With optB88-vdW//rev-vdW-DF2, we obtain for the reaction Cu(dmap)2* → Cu(CH3N(CH3)CH2C(CH3)O)(dmap)* + H* on Al-terminated θ-CuAl2(001) (dmap: 1-dimethylamino-2-propoxide) (remark: this method puts whole depositions too far uphill; a bond is so stretched that an adsorbate may be little more than its pieces) a reaction energy for separately adsorbed reactants and products of 0.16 eV.